We ran OFR2 on Fe3 Ir1 (No. 225) and found that its magnetization M is 2.29 Bohr magnetons per atom.
When Mo2 Nb6 Ta1 (No. 12) is calculated with DFT (PBEsol) (remark: without LO-TO splitting), the maximum zone-center phonon frequency (no LO-TO splitting) is 233 cm⁻¹.